Simulation summary

Calculations on tetragonal ZrTiNi₂Si₂ (space group #115) with SevenNet-l3i5 (machine-learned potential) yield an elastic constant C44 of 40.59 GPa, a Poisson's ratio from the Hill-averaged bulk and shear moduli of 0.369, a vL (polycrystal) of 6.321 km s⁻¹, a polycrystalline transverse sound velocity of 2.882 km s⁻¹ and a Debye temperature ΘD from the average sound velocity of 388.1 K.
With r²SCAN, we obtain for L12 TiIr3 (space group Pm-3m) (at 6 GPa) a calculated energy gap of 0.00 eV.
Calculations on orthorhombic GdY₃Cu₂O₈ (space group #38) (uniaxial strain ∥ [010]: +1%) with GGA-PBEsol yield a first-shell O bond distance (max.) of 2.255 Å and an average transverse strain of -0.204 %.
With SevenNet-0 (machine-learned potential), we obtain for tetragonal TaMoCo₆ (space group #107) an average volume per atom of 11.9 A^3/atom.
With BEEF-vdW, we obtain for tetragonal Sr₂GeO₄ (strontium orthogermanate) (space group #139) an onset of the high-absorption region (α ≥ 10/μm) of 3.646 eV, an optical reflectance for 589 nm light of 12.63 %, an index of refraction n for 589 nm light of 2.102, an optical extinction coefficient at a wavelength of 589 nm of 0.000, an index of refraction n for 193 nm light of 2.461 and an optical extinction coefficient at a wavelength of 193 nm of 0.960.
Calculations on monoclinic FeOCl (iron oxychloride) (space group #13) (at the lattice parameters of FeOBr) with B1WC yield a net magnetic moment μ of 0.00 Bohr magnetons per atom.
Calculations on tetragonal Rb₂CdGeTe₄ (space group #121) with r²SCAN yield a unit cell dimension a of 8.892 Å, a unit-cell edge length c of 7.344 Å, a density ρ of 4.955 g/cm3 and an average nearest-neighbor distance of 2.917 Å.
With HSE, we obtain for monoclinic WSe₃O₁₂ (space group #5) a unit cell dimension a of 9.589 Å, a length of lattice vector b of 7.900 Å, a unit-cell edge length c of 4.570 Å, a density ρ of 6.672 g/cm3, an average nearest-neighbor distance of 1.784 Å and a β (conventional cell) of 118.2 deg.
Calculations on orthorhombic AuZnGa₂ (space group #63) with PET-MAD-S 1.6 (machine-learned potential) (remark: without LO-TO splitting) yield a top zone-centre optical mode of 222 cm^-1.
With GGA-PBEsol, we obtain for Sr2Ni2SiGe5 (space group Amm2) an average volume per atom of 18.3 A^3/atom.
Calculations on monoclinic NiSe₂ (nickel diselenide) (space group #12) (biaxially strained by +1.2% in the (001) plane) with GGA-PBEsol yield a DOS within ~0.2 eV of EF of 0.543 states/eV per atom, an E(ε) − E(0) of 2.555 meV atom⁻¹ and a mean in-plane stress σ∥ (positive = tensile) of 1.936 GPa.
Calculations on hexagonal ordered GaSe₀.₇₅S₀.₂₅ (space group #186) (uniaxial strain ∥ [11̄00]: +2.4%) with r2SCAN+D3(BJ) yield a mh* (harmonic average over directions) of 0.338 m_e, an E(ε) − E(0) of 3.989 meV atom⁻¹ and a σ (uniaxial, tension positive) of 2.317 GPa.
With MS-PBEl, we obtain for cubic Ti₃Te (space group #223) (uniaxial strain ∥ [001]: +2%) a DOS within ~0.2 eV of EF of 1.453 states/eV per atom, an E(ε) − E(0) of 3.872 meV atom⁻¹ and a σ (uniaxial, tension positive) of 3.547 GPa.
Calculations on rhombohedral Ba₂LaTaO₆ (space group #148) (biaxially strained by -0.5% in the (112̄0) plane) with HSE (remark: doubtful: the cells may differ in a second way, such as a distortion that only some of them made, so their differences needn't come from the stated change) yield a calculated minimum vertical band gap of 5.225 eV, a mh* (harmonic average over directions) of 1.592 m_e, an E(ε) − E(0) of 0.260 meV atom⁻¹ and a mean in-plane stress σ∥ (positive = tensile) of -0.797 GPa.
Calculations on tetragonal CaPtGa₆ (space group #123) (biaxially strained by +1% in the (001) plane) with vdW-DF-C09 yield a DOS within ~0.2 eV of EF of 0.273 states/eV per atom.
With B3LYP, we obtain for monoclinic C₂₄H₁₆S₂ (space group #4) a calculated minimum vertical band gap of 2.967 eV.